With evGW0 from PBE, we obtain for Ca$_2$PI [R$\bar{3}$m, no. 166] an evGW0 direct band gap of 3.46 eV.